formula  space group  case  theory  remark  result
clean (100) surface of TiN  -  reaction [C4H9O3P]H* + MoO2Cl2 → [C4H9O3P]MoO2Cl* + HCl at a full inhibitor layer of butylphosphonic acid (bound by BuPO3H2 → PC4H10O3* + ½ H2; 5.6 per nm²), less one molecule per cell,, 10 Pa gas pressure, 1.78 nm² cell  transition-state theory on optB88-vdW//r2SCAN+rVV10  not checked against measurements; from a constrained structure, not a true saddle; the adsorbed precursor is ionized, so this holds only at about one per cell; the top may be a constrained point on the way into the layer; with estimated vibrations  Arrhenius activation energy at 400 °C, relative to the adsorbed state 0.73 eV; log10 of the forward rate constant from the adsorbed state (s⁻¹) at 400 °C 5.5
CNH2 on Al-terminated gamma-TiAl(110)  -  -  RPBE//rev-vdW-DF2  the same calculation in rev-vdW-DF2 missed its lab check  formation energy w.r.t. CH4(g) + NH3(g) + H2(g) 1.70 eV
rutile TiO2 supercell (8 formula units) with 1 Al and 1 Ta substituting for Ti atoms  -  film orientation: (101), in-plane lattice: clamped to SnO2, space group: P1, configuration: lowest in energy found  GGA-PBEsol  not checked against measurements; for one orientation of the dopants  strain energy with respect to the stress-free structure 121.6 meV per formula unit; mean in-plane stress (positive for tension) 11.0 GPa; in-plane epitaxial strain applied through basal lattice constant a (positive for tension) 3.85 %; in-plane strain imposed via lattice parameter c (positive = tensile) 8.90 %
amorphous InGaZnO4 of low density (5.53 g/cm³)  -  Zn atom (bonded to 2 O; to 3 O without the defect; 1.39 Å from the defect) at an O vacancy holding one H (charge -1; as H on metal; the missing O was bonded to 3 In and 1 Ga; nearest metals Zn at 1.4 Å, In at 1.8 Å, In at 2.3 Å, Ga at 3.0 Å and Ga at 3.5 Å)  HSE06 on r2SCAN geometries  such values missed their lab check; a learned potential made the glass; metals trap two of the electrons, and in HSE06 such forms are almost never as stable as charge +1; includes a lasting rearrangement of the glass  C_Q (e²qQ/h) of ⁶⁷Zn 31.0 MHz
W  Im-3m  in shear on (112) along [-1-11], other stresses relaxed  r²SCAN  -  shear stress based on instantaneous area at a shear strain γ of 19.2% 18.8 GPa; shear stress based on instantaneous area at a shear strain γ of 21% 18.2 GPa
Ir(111) with 1.0 O per nm² on its terrace  -  etch step *IrO + *O → IrO2(g) (the Ir is an adatom, and takes O from the terrace), 1.02 nm² cell  r2SCAN+rVV10  not checked against measurements  reaction energy with the adsorbed products as the final state 0.57 eV
the gas-phase protolysis MoOCl4 + HCOOH → MoO(HCOO)Cl3 + HCl  -  -  ωB97M-V//ωB97X-D3(BJ)  this method missed its lab check on transition metals' reaction enthalpies  enthalpy change of the reaction at 298 K -3.5 kJ mol⁻¹; Gibbs free energy of reaction at 100 °C and 1 bar 4.5 kJ mol⁻¹; Gibbs free energy of reaction at 200 °C and 1 bar 6.5 kJ mol⁻¹; Gibbs free energy of reaction at 300 °C and 1 bar 8.4 kJ mol⁻¹; Gibbs free energy of reaction at 400 °C and 1 bar 10.1 kJ mol⁻¹
Ta2C  P-3m1  Si replacing C  r²SCAN  not checked against measurements  solution energy of Si relative to bulk Si and diamond 4.22 eV